DFT results

NiCuAl (P3m1), (11-20) slab, slab thickness = 4.0 Å | PBEsol | surface energy σ 1.8 J/m²
wurtzite ZnTe, (10-10) slab, slab thickness = 7.5 Å | WC (remark: doubtful: it includes the strain energy of another functional's geometry) | surface energy σ 0.4 J/m² [measured: ZnTe (F-43m): surface energy 0.56 J/m² ((110) face, fracture energy, fracture experiments)]
cubic BAs, (110) slab, slab thickness = 6.8 Å | PBEsol | surface energy σ 1.7 J/m²
alpha-NiS, (10-10) slab, slab thickness = 6.0 Å | LDA | surface energy σ 0.8 J/m²
Mg5Au (R32), (10-10) slab, slab thickness = 7.7 Å | PBE | surface energy σ 0.6 J/m²
MoGeSi (I4mm), (100) slab, slab thickness = 11.5 Å | PBE | surface energy σ 2.2 J/m²
SrCu2O3 (Cmmm), (100) slab, slab thickness = 5.9 Å | r²SCAN (remark: doubtful: it includes the strain energy of another functional's geometry) | surface energy σ 1.0 J/m²
Au2O3 (Fdd2), (010) surface, 9.6 Å film | r²SCAN | surface energy σ 1.4 J/m²
ZrFePdSi2 (I-4m2), (100) slab, slab thickness = 3.9 Å | PET-OMat-S (machine-learned potential) | surface energy σ 1.8 J/m²
TiVO4 (Cmmm), (010) slab, slab thickness = 6.5 Å | BLYP (remark: doubtful: it includes the strain energy of another functional's geometry) | surface energy σ 0.1 J/m²
Ag3PS4 (Pmn2_1), (100) slab, slab thickness = 15.1 Å | MACE-MPA-0 (machine-learned potential) | surface energy σ 0.2 J/m²
scheelite-type PbWO4 (I41/a), (001) surface, 11.9 Å film | MS2 (remark: doubtful: it includes the strain energy of another functional's geometry) | surface energy σ 0.3 J/m²